Simulation summary

Crystal & System & Method & Remark & Result \\
\hline
silicon (100) surface in the 2×1 reconstruction with one hydrogen atom bonded to each dimer atom & surface Si atom (bonded to 2 Si, and to 2 F of the adsorbate; level with the adsorbate-free surface's top heavy atom) beside reacted F2 (split into 2 × F (on Si)), coverage 0.85 per nm² & r2SCAN ΔSCF on r2SCAN+rVV10 geometries & other products may be lower & core-level Si 2p3/2 binding energy (from the vacuum level of the adsorbate-free surface, calibrated to one measured line) 106.18 eV; core-level Si 2p3/2 binding-energy shift (relative to the substrate's own line) 2.33 eV; initial-state part of the Si 2p3/2 shift (relative to the substrate's own line) 1.42 eV; final-state (screening) part of the Si 2p3/2 shift (relative to the substrate's own line) 0.91 eV \\
α-cristobalite SiO2(101) with 4.9 Si-H per nm² & surface Si atom (bonded to 4 O; 1.5 Å below the surface's top heavy atom; one of 4 alike) & r2SCAN ΔSCF on r2SCAN+rVV10 geometries & its lab check passed, but had no case like this & core-level Si 2p3/2 binding energy (from the vacuum level, calibrated to one measured line) 108.37 eV \\